Compound & Case & Method & Remark & ¹⁷O QCC (C_Q) [MHz] \\
\hline
amorphous phase of InGaZnO4 (3 K/ps quench) & O atom (bonded to 1 In, 1 Ga and 2 Zn at 1.89 to 2.17 Å), undefected host, quenched structure no. 5 & r2SCAN with semicore states & such values missed their lab check; a learned potential made the glass & -2.61 \\